DFT results

Ti9Al3CN2 (space group #164) by PET-OMat-S (machine-learned potential) => energy of mixing from Ti3AlN and Ti3AlC in the Pm-3m structure -2.396 meV/atom